DFT results

When PbZrO3 (Amm2) (-0.75% uniaxial strain along [001]) is calculated with PBEsol, the hole effective mass (harmonic mean over directions) is 0.570 m_e, the energy relative to the unstrained structure is 0.351 meV per atom and the uniaxial stress (tension positive) is -1.042 GPa.

We ran TASK on ScCr2AlO6 (R3) and found that its magnetic moment is 0.60 μB per atom.